* (010)-oriented AgInSTe surface (Cc), t_film = 4.3 Å: hybrid DFT (HSE06) mean distance to the nearest neighbour 2.491 Å, distance between the film's outermost nuclei 2.708 Å, shortest distance between two atoms 2.383 Å